Simulation summary

According to r2SCAN with spin–orbit coupling, hole carriers in TlSe-type In₀.₅Ga₀.₅Se (remark: The undoped crystal's own electrons and holes change the coefficient by 10 μV/K or more up to 10²⁰ per cm³ at 300 K, up to 10²⁰ at 600 K and up to 10²⁰ at 900 K, and the second set's often at heavier doping and lower temperature too. Those values hang on the overlap, and on giving electrons and holes the same relaxation time. r2SCAN can close a real gap. HSE06 gives these bands a gap of 0.10 eV) has a Seebeck coefficient at room temperature and a carrier concentration of 1e+18 cm⁻³ of 32 μV K⁻¹, a Seebeck coefficient at room temperature and a carrier concentration of 1e+19 cm⁻³ of 47 μV K⁻¹, a Seebeck coefficient at room temperature and a carrier concentration of 1e+20 cm⁻³ of 88 μV K⁻¹ and a Seebeck coefficient at room temperature and a carrier concentration of 1e+21 cm⁻³ of 20 μV K⁻¹.